First-principles data

DFT (r2SCAN) run on Mg3Al14O24 [Cm] finished: elastic constant (C46) = -31.0 GPa
DFT (r2SCAN) run on Y4NiPd3 [Pm] finished: elastic constant (C46) = 0.8 GPa